First-principles data

MnO2Zn in P4mm was studied in LDA, where its electronic density of states near the Fermi level (within about 0.2 eV) equals 0.225 states/eV per atom, its avg. Fermi velocity vF equals 5.276 10⁵ m/s, its electron spin polarization in an energy window around EF equals 24.48 % and its highest spin moment of any atom equals 3.869 Bohr magnetons.